First-principles data

formula; space group; case; theory; result
NbTiC2; #123; -; vdW-DF2; electronic density of states near the Fermi level (within about 0.4 eV) 0.309 states/eV per atom
NaLiTa2O6; R3; -; PBE0@PBE; calculated bandgap 7.1 eV
B2 PdAl; #221; -; GGA-PBE; electronic density of states near the Fermi level (within about 0.4 eV) 0.304 states/eV per atom
Sc4COCl4; -; isolated sheet; PW91; vacuum work function 4.3 eV
γ-Y2Si2O7 (010) surface; #14; slab thickness = 16.2 Å; HSE06@PBE; EA 1.9 eV
AlSb; F-43m; (110) surface, 10.9 Å film; GGA-PBE; surface energy per unit area 0.6 J/m^2
CdMgSe2O8; #12; -; GGA-PBE; mean atomic volume 14 Å³/atom
Al; -; -; r²SCAN; electronic density of states near the Fermi level (within about 0.4 eV) 0.364 states/eV per atom